DFT results

crystal & space group & theory & result \\
\hline
O$_7$STi$_2$ & C2/c & r2SCAN+rVV10 & density 3.65 g/cm³; energy above competing phases 15 meV/atom \\
BaO$_3$V & P6$_3$/mmc & r²SCAN & density 6.18 g/cm³; energy above competing phases 40 meV/atom; cohesive energy 6.04 eV/atom; states at Fermi level 0.12 per eV per atom \\
Mn$_3$SiTi$_2$ & P6$_3$/mmc & r²SCAN & shear modulus 105 GPa; Young's modulus 237 GPa \\
Na$_4$NbO$_5$ & P-1 & r²SCAN & density 3.53 g/cm³; energy above competing phases 62 meV/atom; cohesive energy 4.62 eV/atom \\